trigonal BiGa₂LuO₆ in #164 by SevenNet-l3i5 (machine-learned potential) => lowest ω_opt(Γ) (< 0 if imaginary) 55.95 cm⁻¹
monoclinic C₄Nb₂TaTi in #10, +2.4% uniaxial strain along [010] by r²SCAN => lowest ω_opt(Γ) (< 0 if imaginary) 113.4 cm⁻¹